- amorphous Ta2O5 with 4.7 OH per nm², reaction O-H* + Hf(NMe2)4 → O-Hf(NMe2)3* + HNMe2 (Hf(NMe2)4 = tetrakis(dimethylamido)hafnium) at a full inhibitor layer of trimethoxy(propyl)silane (bound by Si(nPr)(OMe)3 + H* → SiC5H13O2* + CH4O; 1.6 per nm²), less one molecule per cell,, 1.27 nm² cell, gas at 10 Pa: transition-state theory on rev-vdW-DF2//r2SCAN+rVV10 (remark: not checked against measurements; one patch of a glass that a learned potential made; the slab has a lower form; with estimated vibrations) Arrhenius activation energy of desorption of the gaseous product (250 °C) 0.58 eV, log10 of the rate constant of desorption of the gaseous product in s⁻¹ (250 °C) 12.7
- reaction Co(iPr-amd)2* → Co(CH3CH(CH2)NC(CH3)NCH(CH3)CH3)(iPr-amd)* + H* on Co/Si-terminated CoSi(100), iPr-amd: N,N'-diisopropylacetamidinate: harmonic transition-state theory on r2SCAN+rVV10//rev-vdW-DF2 (remark: the same calculation in rev-vdW-DF2 missed its lab check on barriers; the energy of spin polarization is rev-vdW-DF2's; may be bound too weakly, as this method favours another spin; the barrier may be too low, as DFT didn't follow the whole path; the slab's lower magnetic state isn't used) log10 of the backward rate constant in s⁻¹ (300 °C, per site at unit coverages) 6.2, log10 of the reaction probability per collision from the gas (300 °C) 0.0
- gaseous tin tetraiodide (SnI4), Sn atom (bonded to 4 I), free molecule: RPBE ΔSCF on r2SCAN+rVV10 geometries core-level Sn 3d5/2 binding-energy shift (relative to Sn bonded to 4 C in gaseous SnMe4) 2.42 eV
- dissociative ionization of gaseous Ni(O2CH)2 to Ni(O2CH)⁺ + O2CH + 2e⁻ by electron impact: ωB97M-V//ωB97X-D3(BJ) (remark: not checked against measurements; a ground state's spin is unsure) thermochemical threshold energy at 0 K 12.51 eV